Compound; Symmetry; System; Theory; Remark; Result
LuAgSn; P63mc; (11-20) surface, 9.2 Å film; SOGGA; doubtful: it includes the strain energy of another functional's geometry; specific surface energy 1.36 J/m2
La₃PtSi₃; P-1; V_Si⁰ center (next to 2 Si), 28-atom cell; r²SCAN; -; electronic DOS in a window of about ±0.4 eV centered on the Fermi energy 0.714 states/eV per atom
MnCoPt₂Ni₂; P2/m; (001) facet, 12.7 Å film; HISS; -; magnetic moment 1.49 μB/atom
PtNi₂; Cmcm; -; MS-B86bl; doubtful: it includes the strain energy of another functional's geometry; formation energy per atom -0.10 eV per atom
Co₂Cu₂Al; I4/mmm; -; BEEF-vdW; doubtful: it includes the strain energy of another functional's geometry; formation energy per atom -0.05 eV per atom
CdZn₃Se₃Te; R3m; Zn_Te⁰ center, 32-atom cell, from the pure elements; r²SCAN; -; ΔE_f 3.82 eV
BaNi4O8; R-3m; Mg substituting for Ni (site 2 of 2), 1 in 8; HSE; doubtful: the cells may differ in a second way, such as a distortion that only some of them made, so their differences needn't come from the stated change; largest on-site spin moment 0.875 μ_B
Ti₂Nb₂C₃N; R-3m; Hf_Ti center, 1 in 8; r²SCAN; -; electronic DOS in a window of about ±0.4 eV centered on the Fermi energy 0.335 states/eV per atom
Fe₃PtNi₁₂; Pmmm; Fe_Ni⁰ center (site 4 of 5), 32-atom cell, from the pure elements; GGA-PBEsol; -; ΔE_f -0.04 eV
SnGe₁₄C; P3m1; V_Sn⁰ center, 64-atom cell, from the pure elements; MS2; doubtful: it includes the strain energy of another functional's geometry; ΔE_f 1.32 eV
LaSeO₃F; P-1; (100) facet, 9.2 Å film; r²SCAN+D3(BJ)-ATM; -; E_vac − E_CBM 2.45 eV
CaMg₃F₈; Immm; -; PET-OMat-S+D3(BJ) (machine-learned potential); -; volume 12.3 Å³/atom